Computed values

Si (space group Fd-3m), interstitial H at the Frank partial of interstitial type, Burgers vector 1/3⟨111⟩, line along ⟨110⟩, fault plane (111), core structure: 5/7 ring, with every atom fourfold, one defect per 15.4 Å of line; r²SCAN; dNN(H), bulk, q = +1: 1.59 Å; Löwdin charge of H in the bulk, charge state +1: -0.11 e
Al (space group Fm-3m, No. 225), H_i at the pure edge dislocation, b = (1/2)⟨110⟩,, dislocation with b = 1/2⟨110⟩ lying along ⟨112⟩ in the (111) slip plane, defect–image distance 9.8 Å along the line; PBEsol; dNN(H) in the bulk: 1.87 Å; Löwdin charge of H in the bulk: -0.10 e
CSi (space group P6_3mc, No. 186), interstitial hydrogen at the basal 90° Shockley partial with an silicon core, 4H polytype, Burgers vector 1/3⟨1-100⟩, line along ⟨11-20⟩, glide plane (0001), core structure: glide set, with the single-period reconstruction, one defect per 12.3 Å of line; r²SCAN; dNN(H), bulk, q = +1: 1.11 Å; Löwdin charge of H in the bulk, charge state +1: 0.27 e
AlAs (space group F-43m, No. 216), H_i at a (110) anti-phase boundary (APB), translated along the interface relative to the ideal geometry, total charge +1; r²SCAN; shortest interatomic distance from H at its lowest-energy position in the fault: 1.648 Å; nearest-neighbor distance of H far from the fault: 1.543 Å